Calculated properties

## 4H-silicon carbide, Wᵢ, polytype 4H, charge state 0, directional avg.
r2SCAN + T-matrix and Boltzmann transport results
remark: this method missed its lab check; rough, as it's largely extrapolated to long waves
lattice thermal conductivity at 300 K (1e21 defects/cm³): 30.5 W/(m K)